Crystal & Symmetry & Method & Computed minimum vertical gap between the valence and conduction bands [eV] & Computed band-gap energy (incl. SOC) [eV] \\
\hline
Tl2BaCaCl6 & P21/c & r²SCAN+rVV10 & 4.56 & 4.22 \\